Simulation summary

formula, space group, method, result
BaSr2Pd2, P4/mbm, DFT (r2SCAN), C_abs/V of a small sphere in water (400–700 nm) 25 μm²/μm³; C_abs/V of a small sphere in water (700–1350 nm) 7.0 μm²/μm³
Li4FeNbTe2O12, P1, r2SCAN+U shifted to the HSE06 gap, photon energy hν at the 1 per micron onset of direct absorption 3.83 eV; theoretical E_onset − E_g 0.44 eV; photon energy hν at the 10 per micron onset of direct absorption 4.33 eV; absorption coefficient at 589 nm from direct transitions 0.00 per μm; η_max of an ideal 0.5 μm thick solar cell (direct transitions only) 0.4 %